DFT results

Q: What does r²SCAN+rVV10 give for beta-CuAlCl4?
A: The NN Al–Cl separation is 2.15 Å and the NN Cu–Cl separation is 2.29 Å.

Task: estimate the r²SCAN+rVV10 result for C22H30N12O8Zn in P-1.
Answer: NN O–H separation 0.98 Å, NN C–H separation 1.08 Å, NN C–O separation 1.22 Å, shortest N–N bond length 1.31 Å, NN C–N separation 1.33 Å and NN Zn–N separation 2.11 Å

Task: estimate the DFT (r2SCAN) result for CoZnGa4 in Ibam.
Answer: NN Co–Ga separation 2.39 Å and shortest Zn–Zn bond length 2.54 Å

Task: estimate the r²SCAN+rVV10 result for C20H24N2O6 in P-1.
Answer: NN H–O separation 1.03 Å, NN C–H separation 1.08 Å, NN C–O separation 1.22 Å, NN C–N separation 1.33 Å and shortest C–C bond length 1.39 Å

Q: What does r²SCAN+U give for Cs2UTeI5 in I4mm?
A: The NN U–Te separation is 2.83 Å, the NN U–I separation is 3.00 Å and the NN Cs–I separation is 4.21 Å.

Task: estimate the DFT (r2SCAN) result for BiMgGa2O6 in C2/c.
Answer: NN Ga–O separation 1.84 Å, NN Mg–O separation 2.07 Å and NN Bi–O separation 2.11 Å

Q: What does r²SCAN+U+rVV10 give for TlCr2Br6 in P-31m?
A: The NN Cr–Br separation is 2.58 Å and the NN Tl–Br separation is 3.23 Å.

Q: What does DFT (r2SCAN) give for YRh5SnP2 in P4/mmm?
A: The NN Rh–P separation is 2.29 Å, the NN Rh–Sn separation is 2.84 Å and the NN Y–Rh separation is 3.04 Å.

Task: estimate the r²SCAN+rVV10 result for NaSrSb in P-62m.
Answer: NN Na–Sb separation 3.13 Å and NN Sr–Sb separation 3.43 Å

Q: What does DFT (r2SCAN) give for LaTa2Co9 in R-3m?
A: The shortest Co–Co bond length is 2.36 Å, the NN Ta–Co separation is 2.77 Å and the NN La–Co separation is 2.80 Å.

Q: What does r²SCAN+rVV10 give for SrCa2SnBr8 in P2/m?
A: The NN Ca–Br separation is 2.89 Å, the NN Sn–Br separation is 2.96 Å and the NN Sr–Br separation is 3.02 Å.

Task: estimate the DFT (r2SCAN) result for Mg3CuAg2In3 in P-62m.
Answer: NN Cu–In separation 2.71 Å, NN Ag–In separation 2.86 Å and NN Mg–Cu separation 2.95 Å

Q: What does r²SCAN+rVV10 give for Tl5AuCl4 in I4/m?
A: The NN Tl–Au separation is 2.98 Å and the NN Tl–Cl separation is 3.10 Å.

Task: estimate the DFT (r2SCAN) result for Ba5Mg in Cmmm.
Answer: NN Ba–Mg separation 3.98 Å and shortest Ba–Ba bond length 4.02 Å

Task: estimate the r²SCAN+U result for Na2FeF6 in I4/mmm.
Answer: NN Fe–F separation 1.75 Å and NN Na–F separation 2.66 Å

Q: What does DFT (r2SCAN) give for Mn3VS6 in R3?
A: The NN V–S separation is 2.37 Å and the NN Mn–S separation is 2.42 Å.